{"formula": "trisilicon tetranitride", "sg": "P6_3/m", "case": "cleavage through a sheet of interstitial H in the (10-10) plane, β-Si3N4 prototype, Γ_H = 9.06 nm⁻² or 2 per primitive cell of the fracture plane, cell charge q = 0, fracture through the 1.24 Å interlayer gap, two Si-terminated faces", "xc": "DFT (r2SCAN)", "maximum local magnetic moment at a rigid opening of 1.4 Å [Bohr magnetons]": 0.41, "maximum local magnetic moment at a rigid opening of 2.2 Å [Bohr magnetons]": 0.52, "largest site magnetic moment with the two halves moved rigidly far apart [Bohr magnetons]": 0.57}
{"formula": "amorphous HfO2 with 6.7 OH per nm²", "case": "reaction O-H* + HfCpCl3 → O-HfCl3* + CpH (HfCpCl3 = trichloro(cyclopentadienyl)hafnium) at a full inhibitor layer of bis(dimethylamino)dimethylsilane (bound by SiMe2(NMe2)2 + H* → SiC4H12N* + C2H7N; 1.7 per nm²), 1.19 nm² cell", "xc": "r²SCAN+rVV10", "remark": "one patch of a glass that a learned potential made", "interatomic distance between the reacting hydrogen and carbon atoms at the transition state [Å]": 1.25, "interatomic distance between the reacting hafnium and oxygen atoms at the transition state [Å]": 2.01, "interatomic distance between the reacting oxygen and hydrogen atoms at the transition state [Å]": 1.48, "smallest of 5 reacting Hf–C interatomic distances at the saddle point [Å]": 2.55, "TS Hf–C distance (reacting, longest of 5) [Å]": 2.75}